## monoclinic HfO₂(1̄11), initially bare, with 0.8 HCl per nm² added, recoil ejection of Cl from the surface, outermost Cl atom with 3 Cl-Hf bonds to the surface, recoil along the outward surface normal, 1.31 nm² cell, 0 K
r²SCAN results
mean length of its Cl-Hf bonds to the surface before the kick: 3.08 angstrom
initial Bader charge of the Cl recoil atom: -0.73 e
pre-recoil average Bader net charge of the hafnium atoms bonded to it: 2.62 e